Calculated properties

crystal & case & theory & remark & change in work function on coating (the step in the vacuum level, with no band bending) [eV] \\
\hline
clean alpha-Al$_2$O$_3$ (0001) & ordered monolayer of the thiol C18H38S (R-SH → RS* + H*, R = octadecyl, H* on a surface anion), molecular coverage 3.41 nm⁻², 2 per periodic cell & BEEF-vdW on rev-vdW-DF2 geometries & this kind of calculation missed its lab check; such changes were mostly too negative & 1.07 \\